First-principles data

## LiBaScCl6 (space group P-31c)
r2SCAN+rVV10 results
splitting of the top two valence bands: 0.00 eV

## Pr3MnBi5 (space group P63/mcm)
r2SCAN+rVV10 results
remark: 4f levels left out
N(E_F) with SOC: 0.44 per eV per atom

## C8H22N8NiO10 (space group P-1)
r2SCAN+rVV10 results
Pugh ratio (K/G): 2.59
speed of longitudinal sound waves: 4.82 km s⁻¹
transverse sound velocity: 2.43 km s⁻¹
Debye sound velocity v_D: 2.73 km s⁻¹
Debye temperature: 408 K
κ_min: 1.4 W/(m·K)

## Yb(CO3)(OH) (space group P212121)
r2SCAN meta-GGA results
effective electron mass in the c direction: 29 m_e
m_e*[100]: 35 m_e

## Y3MnO7 (space group C2221)
r2SCAN+U results
m_e*[100]: 1.2 m_e
m_e*[010]: 2.0 m_e
effective electron mass in the c direction: 3.5 m_e

## Zr2CoP (space group Amm2)
r2SCAN meta-GGA results
Zr 4d partial density of states at the Fermi level per eV per Zr atom: 0.73
Co 3d partial density of states at the Fermi level per eV per Co atom: 0.70
P 3p partial density of states at the Fermi level per eV per P atom: 0.056

## LaCoRuSi2 (space group I-4m2)
r2SCAN meta-GGA results
Drude plasma frequency: 3.90 eV
root-mean-square Fermi velocity: 4.09 ×10⁵ m/s
product of resistivity and mean free path: 15.3 ×10⁻¹⁶ Ω m²
ω_p,min: 3.09 eV
largest principal plasma frequency: 5.16 eV
resistivity–mean free path product along the best axis: 9.73 ×10⁻¹⁶ Ω m²

## NbFeOsAl (space group F-43m)
r2SCAN meta-GGA results
ΔE_hull: 14 meV per atom
atomization energy per atom: 6.09 eV/atom
crystal density: 10.9 g cm⁻³
formation energy with SOC: -0.376 eV/atom